Formula & System & Functional & Shortest Si_ads–Cu_surf bond distance [Å] \\
\hline
SiH3(NEt2) adsorbed on bare Cu(111) & coverage 1.14 per nm², intact & rev-vdW-DF2 & 2.36 \\